DFT results

WC run on Ir3Te2 (R32) finished: density of states within about 0.2 eV of the Fermi level = 0.736 states/eV per atom
PBEsol+SOC run on As2 Pt1 U1 (P4/nmm) finished: density of states within about 0.2 eV of the Fermi level = 1.263 states/eV per atom, largest spin moment on one atom = 0.828 μB, largest orbital moment on one atom, in size = 1.420 μB